hexagonal Hg1 Mo7 N28 Si14 in P-6 was studied in r²SCAN, where its ρ equals 3.96 g/cm^3, its E_compound − E_competing phases equals 13 meV per atom and its energy of cohesion equals 5.84 eV atom⁻¹.
Within r²SCAN, CsCu3O2 in P-3m1 is found to have a ρ of 4.68 g/cm^3, an E_compound − E_competing phases of -13 meV per atom and an energy of cohesion of 3.83 eV atom⁻¹.
rhombohedral Mn3 O25 P6 Si2 in R-3c was studied in r2SCAN+U, where its ρ equals 2.93 g/cm^3 and its E_compound − E_competing phases equals 24 meV per atom.
tetragonal Cs1 Te4 in I4/mmm was studied in r²SCAN, where its ρ equals 5.53 g/cm^3, its E_compound − E_competing phases equals 216 meV per atom, its energy of cohesion equals 2.22 eV atom⁻¹ and its total density of states (TDOS) at EF equals 0.58 per eV per atom.
rhombohedral N9 Nb2 Ti7 in R-3m was studied in r²SCAN, where its ρ equals 6.12 g/cm^3, its E_compound − E_competing phases equals 6 meV per atom, its energy of cohesion equals 6.73 eV atom⁻¹ and its total density of states (TDOS) at EF equals 0.46 per eV per atom.
Within r2SCAN+rVV10, Sr4CdCl10 in I4/m is found to have a ρ of 3.37 g/cm^3, an E_compound − E_competing phases of 62 meV per atom and an energy of cohesion of 4.05 eV atom⁻¹.
Within r²SCAN, tetragonal Ba3 In2 O4 Y1 in P4/nmm is found to have a ρ of 5.82 g/cm^3, an E_compound − E_competing phases of 64 meV per atom, an energy of cohesion of 5.06 eV atom⁻¹ and a total density of states (TDOS) at EF of 0.06 per eV per atom.
Mg2SnSe3 in C2/c was studied in r²SCAN, where its ρ equals 4.85 g/cm^3, its E_compound − E_competing phases equals 80 meV per atom and its energy of cohesion equals 3.43 eV atom⁻¹.
Within r²SCAN, MnAs in Fm-3m is found to have a ρ of 6.04 g/cm^3, an E_compound − E_competing phases of 49 meV per atom, an energy of cohesion of 3.45 eV atom⁻¹ and a total density of states (TDOS) at EF of 0.30 per eV per atom. Experiment gives MnAs (phase not stated) a density of 6.18 g/cm³ (hexagonal).
Within r²SCAN, orthorhombic Al1 P2 Rb1 in P212121 is found to have a ρ of 2.75 g/cm^3, an E_compound − E_competing phases of 37 meV per atom and an energy of cohesion of 3.42 eV atom⁻¹.
Rh3GaAs in P4/nmm was studied in r²SCAN, where its ρ equals 10.20 g/cm^3, its E_compound − E_competing phases equals 41 meV per atom, its energy of cohesion equals 4.96 eV atom⁻¹ and its total density of states (TDOS) at EF equals 0.27 per eV per atom.
tetragonal Ir1 Pt3 Si2 in P-4m2 was studied in GGA-PBEsol, where its ρ equals 15.38 g/cm^3, its E_compound − E_competing phases equals -33 meV per atom and its total density of states (TDOS) at EF equals 0.15 per eV per atom.
Within r2SCAN+U, Au4MoO5 in I-4 is found to have a ρ of 8.51 g/cm^3 and an E_compound − E_competing phases of 164 meV per atom.
orthorhombic Ir2 La2 O7 in Pnnm was studied in r²SCAN, where its ρ equals 8.81 g/cm^3, its E_compound − E_competing phases equals 106 meV per atom and its energy of cohesion equals 5.94 eV atom⁻¹.
Within r²SCAN, CaNb2O4 in Pbcn is found to have a ρ of 5.47 g/cm^3, an E_compound − E_competing phases of 17 meV per atom and an energy of cohesion of 6.67 eV atom⁻¹.
triclinic Ge15 Hf8 O48 Ru1 in P1 was studied in r²SCAN, where its ρ equals 5.59 g/cm^3, its E_compound − E_competing phases equals 107 meV per atom and its energy of cohesion equals 5.84 eV atom⁻¹.